Calculated properties

beta-trilithium phosphate in Pmn2_1, gap: HSE06, wavelength: 589, thickness: 500
functional: an independent-particle absorption spectrum (r2SCAN, shifted to HSE06's gap)
Abbe's number: 86.7